DFT results

single In adatom on the Mo(211) surface | r2SCAN+rVV10 (remark: the slab's magnetism may be an artefact) | nearest-neighbor Mo distance at the saddle point of the minimum-barrier hop: 2.82 Å | elevation above the unadsorbed surface's outermost atom at the activated state of the easiest hop: 1.65 Å | Bader charge at the saddle point for the most favorable hop: -0.02 e | abs(m_s) of the adatom from Hirshfeld partitioning, saddle point of the lowest-barrier hop: 0.00 μB
a single H adatom on monolayer MoSe2 | r2SCAN+rVV10 | nearest Mo neighbor distance at the minimum-energy binding site: 1.86 Å | adatom z coordinate at its ground-state site, with the clean surface's topmost atom at z = 0: -1.66 Å | Bader charge in the most favourable adsorption site: -0.31 e | absolute Hirshfeld spin moment of the adatom at its most stable site: 0.01 μB